Simulation summary

formula	system	method	result
layered hexagonal (held flat) AlN with Mg on 25% of the cation sites and Ta on 12.5% of the cation sites	clamped to the wurtzite phase's (0001) plane at +1% biaxial strain, one quasi-random Al30Mg12Ta6N48 cell	r2SCAN+rVV10	average effective coordination number of N 3.9; average first-shell bond length of N 1.913 Å
P21/c ZrO2 co-doped with 3.12% Nb on the cation sublattice and 1.56% N on the anion sublattice	relaxed lattice parameters and positions (zero stress), one Zr31NbO63N SQS, no configurational averaging	r2SCAN+rVV10	average effective coordination number of N 3.4; average first-shell bond length of N 2.114 Å
zinc-blende Al0.67Sc0.33N doped with 6.25% Be on the cation sublattice and compensated by 2.08% vacancies on the N sublattice	relaxed lattice parameters and positions (zero stress), one Al29Sc16Be3N47 SQS, no configurational averaging	r2SCAN+rVV10	average effective coordination number of N 3.7; average first-shell bond length of N 1.929 Å
rock salt Al0.75Sc0.25N with B on 2.08% of the cation sites	stress-free, one quasi-random Al35Sc12BN48 cell	r2SCAN+rVV10	average effective coordination number of N 5.4; average first-shell bond length of N 2.035 Å
cubic (B1) Al0.75Sc0.25N with 2.08% cation-site Mg and 2.08% anion-site O substitution	relaxed lattice parameters and positions (zero stress), one Al35Sc12MgN47O SQS, no configurational averaging	r2SCAN+rVV10	average effective coordination number of N 5.8; average first-shell bond length of N 2.075 Å; average effective coordination number of O 5.8; average first-shell bond length of O 2.146 Å
magnesium- and hafnium-codoped wurtzite GaN, with 16.7% and 16.7% of cation sites occupied, respectively	relaxed lattice parameters and positions (zero stress), one Ga32Mg8Hf8N48 SQS, no configurational averaging	r2SCAN+rVV10	average effective coordination number of N 3.9; average first-shell bond length of N 1.985 Å
boron- and lanthanum-codoped wurtzite AlN, with 12.5% and 12.5% of cation sites occupied, respectively	relaxed lattice parameters and positions (zero stress), one Al36B6La6N48 SQS, no configurational averaging	r2SCAN+rVV10	average effective coordination number of N 2.8; average first-shell bond length of N 1.781 Å
zinc- and zirconium-codoped wurtzite AlN, with 16.7% and 16.7% of cation sites occupied, respectively	(0001) film, biaxial strain ε = +1%, one quasi-random cation arrangement in an Al32Zn8Zr8N48 cell	r2SCAN+rVV10	average effective coordination number of N 3.8; average first-shell bond length of N 1.946 Å
hexagonal wurtzite Al0.67Sc0.33N with a cation-site Mg fraction of 4.17% and an anion-site O fraction of 4.17%	relaxed lattice parameters and positions (zero stress), one Al30Sc16Mg2N46O2 SQS, no configurational averaging	r2SCAN+rVV10	average effective coordination number of N 3.8; average first-shell bond length of N 1.947 Å; average effective coordination number of O 3.8; average first-shell bond length of O 1.995 Å
sphalerite-type AlN with Ca and V occupying 33.3% and 16.7% of the cation sublattice, respectively	relaxed lattice parameters and positions (zero stress), one Al24Ca16V8N48 SQS, no configurational averaging	r2SCAN+rVV10	average effective coordination number of N 2.9; average first-shell bond length of N 1.894 Å
sphalerite-type GaN with Zn and Nb occupying 33.3% and 16.7% of the cation sublattice, respectively	relaxed lattice parameters and positions (zero stress), one Ga24Zn16Nb8N48 SQS, no configurational averaging	r2SCAN+rVV10	average effective coordination number of N 3.8; average first-shell bond length of N 1.970 Å
calcium and zirconium co-doped GaN, rocksalt phase, at 12.5% and 12.5% of the cation sites, respectively	relaxed lattice parameters and positions (zero stress), one Ga36Ca6Zr6N48 SQS, no configurational averaging	r2SCAN+rVV10	average effective coordination number of N 4.1; average first-shell bond length of N 2.058 Å
layered hexagonal AlN co-doped with 33.3 cat% Mg and 16.7 cat% V, held flat	relaxed lattice parameters and positions (zero stress), one Al24Mg16V8N48 SQS, no configurational averaging	r2SCAN+rVV10	average effective coordination number of N 4.5; average first-shell bond length of N 1.974 Å
wurtzite GaN with Mg on 8.33% of the cation sites and Si on 8.33% of the cation sites	(0001) film at 0% biaxial strain, one quasi-random Ga40Mg4Si4N48 cell	r2SCAN+rVV10	average effective coordination number of N 3.8; average first-shell bond length of N 1.924 Å
layered hexagonal AlN co-doped with 16.7 cat% Mg and 8.33 cat% Ta, held flat	0% biaxial strain relative to the wurtzite phase's (0001) plane, one Al36Mg8Ta4N48 SQS cell	r2SCAN+rVV10	average effective coordination number of N 3.7; average first-shell bond length of N 1.867 Å
layered hexagonal AlN co-doped with 16.7 cat% Zn and 16.7 cat% Zr, held flat	relaxed lattice parameters and positions (zero stress), one Al32Zn8Zr8N48 SQS, no configurational averaging	r2SCAN+rVV10	average effective coordination number of N 4.3; average first-shell bond length of N 1.992 Å